First-principles data

1. the gas-phase dissociative electron attachment e⁻ + SiMeCl2 → SiMeCl + Cl⁻: B2GP-PLYP-D3(BJ)//ωB97X-D3(BJ) (remark: not checked against measurements) reaction threshold energy from thermochemistry at 0 K -0.14 eV
2. loss of F⁻ from SnF3Cl on gas-phase electron attachment to leave neutral SnF2Cl: B2GP-PLYP-D3(BJ)//ωB97X-D3(BJ) (remark: not checked against measurements) reaction threshold energy from thermochemistry at 0 K 1.17 eV
3. e + HfOI → O + HfI+ + 2e (dissociative ionization, gas phase): r2SCAN-D4//ωB97X-D3(BJ) (remark: not checked against measurements) reaction threshold energy from thermochemistry at 0 K 14.66 eV
4. gas-phase dissociative ionization e⁻ + BCl2(NMe2) → BCl(NMe2) + Cl⁺ + 2 e⁻: PBE0-D3(BJ)//ωB97X-D3(BJ) (remark: not checked against measurements) reaction threshold energy from thermochemistry at 0 K 18.04 eV
5. gas-phase dissociative ionization e⁻ + GaMe2(NSi2H6) → GaMe2 + NSi2H6⁺ (rearranged) + 2 e⁻: ωB97M-V//ωB97X-D3(BJ) (remark: not checked against measurements) reaction threshold energy from thermochemistry at 0 K 10.02 eV
6. e + CH3CHF2 → H + CH3CF2+ + 2e (dissociative ionization, gas phase), parent molecule: 1,1-difluoroethane: r2SCAN-D4//ωB97X-D3(BJ) reaction threshold energy from thermochemistry at 0 K 11.81 eV
7. gas-phase dissociative electron attachment e⁻ + SnMeCl → SnCl + CH3⁻: B2GP-PLYP-D3(BJ)//ωB97X-D3(BJ) (remark: not checked against measurements) reaction threshold energy from thermochemistry at 0 K 2.37 eV
8. gas-phase dissociative electron attachment e⁻ + Si(CH2SiMe3)F3 → SiF3 + CH2SiMe3⁻: r2SCAN-D4//ωB97X-D3(BJ) (remark: not checked against measurements) reaction threshold energy from thermochemistry at 0 K 3.43 eV